{"formula": "triclinic tin gold fluoride (SnAu₂F₈)", "sg": "P1̄", "xc": "r2SCAN+D3(BJ)-ATM", "energy of formation [eV per atom]": -1.75}
{"formula": "monoclinic gold gallium antimonide (Au₈Ga₂Sb)", "sg": "C2/m", "xc": "MACE-MPA-0 (machine-learned potential)", "shear modulus (Hill average) [GPa]": 5.16, "Young's modulus (Hill average) [GPa]": 15.20, "Poisson's ratio (Hill average)": 0.472, "longitudinal speed of sound in a polycrystal [km/s]": 2.591, "transverse speed of sound in a polycrystal [km/s]": 0.591, "elastic Debye temperature [K]": 75.64}
{"formula": "trigonal Mg-Rh-Cu compound Mg₃RhCu₂", "sg": "P3̄m1", "case": "(101̄0)-oriented surface, 7.6 Å film", "xc": "BEEF-vdW", "work function [eV]": 3.92}
{"formula": "NaAuSe2", "sg": "P21/c", "case": "neutral Au vacancy, 32-atom cell", "xc": "r2SCAN meta-GGA", "net spin moment of the cell [μB]": 1, "largest spin moment on one atom [μB]": 0.202}
{"formula": "hexagonal palladium indium antimonide (Pd₆InSb)", "sg": "P6̄m2", "case": "neutral V_Pd (site 1 of 2), 24-atom cell", "xc": "r2SCAN meta-GGA", "density of states within about 0.4 eV of the Fermi level [states/eV per atom]": 0.404}
{"formula": "trigonal scandium zirconium nitride (Sc₂ZrN₃)", "sg": "P3̄m1", "case": "(101̄0)-oriented surface, 11.0 Å film", "xc": "r2SCAN+SOC", "remark": "doubtful: it includes the strain energy of another functional's geometry", "surface energy [J/m²]": 2.84}
{"formula": "monoclinic calcium chromium niobium oxide (Ca₂CrNbO₆)", "sg": "P2₁/c", "case": "(0 1 0)-oriented surface, 5.5 Å film", "xc": "DFT (PBEsol)", "remark": "not the ground state", "largest spin moment on one atom [μB]": 2.167}
{"formula": "Fe6Co", "sg": "R-3m", "case": "(0001) surface, 17.0 Å film", "xc": "HISS", "remark": "doubtful: the cells may be in different spin or electronic states, so their differences needn't come from the stated change", "work function [eV]": 3.89}
{"formula": "tetragonal Ru-Ni-Cu-Al compound RuNiCuAl₂", "sg": "I4mm", "case": "(1 0 0)-oriented surface, 5.9 Å film", "xc": "r2SCAN meta-GGA", "work function [eV]": 4.11}
{"formula": "tetragonal Au-Cu-In compound Au₄Cu₄In", "sg": "I4/m", "case": "(1 0 0)-oriented surface, 12.1 Å film", "xc": "DFT (PBEsol)", "work function [eV]": 4.89}
{"formula": "monoclinic Zn₂Mg₂STe₃", "sg": "Pm", "case": "neutral V_Zn (site 2 of 2), 32-atom cell", "xc": "DFT-LDA", "remark": "doubtful: the moment doesn't fit the electron count, so bands are partly filled on this k-mesh", "net spin moment of the cell [μB]": 1.017, "largest spin moment on one atom [μB]": 0.210}
{"formula": "calcium indium fluoride (CaInF₆)", "case": "slab model of the (001) surface, about 13 Å thick, with Br for the outermost F", "xc": "HSE06 hybrid DFT", "density of states within about 0.2 eV of the Fermi level [states/eV per atom]": 1.193}
{"formula": "KCaBrI2", "sg": "P21/m", "case": "(100) surface, 17.5 Å film", "xc": "SCAN+rVV10", "remark": "doubtful: it includes the strain energy of another functional's geometry", "surface energy [J/m²]": 0.24}
{"formula": "orthorhombic magnesium fluoride", "sg": "Pbcn", "case": "(0 1 0)-oriented surface, 11.1 Å film", "xc": "r2SCAN meta-GGA", "computed band gap [eV]": 7.48, "measured": "bulk MgF2 (P42/mnm): optical gap = 11.8 eV (single crystal, approximate one-photon absorption edge)"}
{"formula": "monoclinic Ga₄YLaCa₂Si₃Ge", "sg": "Cm", "xc": "r2SCAN+SOC", "computed band gap [eV]": 0.00}
{"formula": "tetragonal hafnium germanate", "sg": "I4₁/a", "case": "(1 0 1)-oriented surface, 8.8 Å film", "xc": "vdW-DF3-opt1", "ionization potential [eV]": 6.35}
{"formula": "monoclinic Sr₂O₅I", "sg": "C2", "case": "(0 0 1)-oriented surface, 5.6 Å film", "xc": "r2SCAN meta-GGA", "work function [eV]": 3.43}
{"formula": "orthorhombic Sr-Pd compound Sr₂Pd", "sg": "Pnma", "xc": "PET-MAD-S 1.6 (machine-learned potential)", "energy of formation [eV per atom]": -0.42}
{"formula": "Pt2AuZn7", "sg": "P3m1", "xc": "r2SCAN+D3(BJ)-ATM+SOC", "remark": "doubtful: it includes the strain energy of another functional's geometry", "energy of formation [eV per atom]": -0.28}
{"formula": "orthorhombic Ga₈P₃As₃Sb₂", "sg": "Amm2", "xc": "DFT (PBEsol)", "lattice constant a [Å]": 4.026, "lattice constant b [Å]": 8.056, "lattice constant c [Å]": 22.67}
{"formula": "cubic tellurium", "sg": "Pm3̄m", "case": "(0 0 1)-oriented surface, 9.5 Å film", "xc": "DFT-LDA", "remark": "doubtful", "density of states within about 0.2 eV of the Fermi level [states/eV per atom]": 0.717}
{"formula": "NbNi3", "sg": "R-3m", "xc": "DFT (PBEsol)", "remark": "without LO-TO splitting", "top optical phonon [cm⁻¹]": 272}
{"formula": "tetragonal potassium sodium chromium oxide (KNa₂CrO₄)", "sg": "I4̄2m", "case": "(1 0 0)-oriented surface, 11.5 Å film", "xc": "r2SCAN meta-GGA", "mean distance to the nearest neighbour [Å]": 1.958, "distance between the film's outermost nuclei [Å]": 10.41, "shortest distance between two atoms [Å]": 1.659}
{"formula": "tetragonal lithium peroxide", "sg": "P4₂/mnm", "case": "Mg_Li, 1 in 16", "xc": "DFT-LDA", "net spin moment of the cell [μB]": 1, "largest spin moment on one atom [μB]": 0.331}
{"formula": "orthorhombic titanium molybdenum silicide (TiMoSi)", "sg": "Pnma", "case": "(0 0 1)-oriented surface, 16.1 Å film", "xc": "r2SCAN+D3(BJ)-ATM", "density of states within about 0.2 eV of the Fermi level [states/eV per atom]": 0.590}
{"formula": "In2Al5As6Sb", "sg": "R3m", "case": "Si substituting for As (site 3 of 6), 4.17% Si", "xc": "HSE06 hybrid DFT", "remark": "doubtful", "computed widest gap near the Fermi level [eV]": 0.647}
{"formula": "tetragonal yttrium rhodium phosphide (YRh₃P)", "sg": "I4mm", "xc": "DFT (PBEsol)", "energy of formation [eV per atom]": -0.93}
{"formula": "hexagonal barium zinc silicide (BaZnSi)", "sg": "P6₃/mmc", "case": "(112̄0)-oriented surface, 4.3 Å film", "xc": "BEEF-vdW", "electron affinity [eV]": 2.58}
{"formula": "NbPt", "case": "(100) film, about 9 Å thick, with V for the outermost Nb", "xc": "PBEsol+SOC", "net moment [μB per atom]": 0.16}
{"formula": "tetragonal La₂AsTe", "sg": "P4/mmm", "case": "(1 1 0)-oriented surface, 15.6 Å film", "xc": "DFT (PBEsol)", "surface energy [J/m²]": 0.52}
{"formula": "rhombohedral Nb-Ir compound Nb₇Ir₆", "sg": "R3̄m", "case": "(101̄1)-oriented surface, 4.5 Å film", "xc": "DFT (PBEsol)", "work function [eV]": 4.32}
{"formula": "trigonal silver rhodium bromide (Ag₂RhBr₆)", "sg": "P3̄1m", "xc": "HSE06+D3(BJ)", "density of states within about 0.4 eV of the Fermi level [states/eV per atom]": 0.714}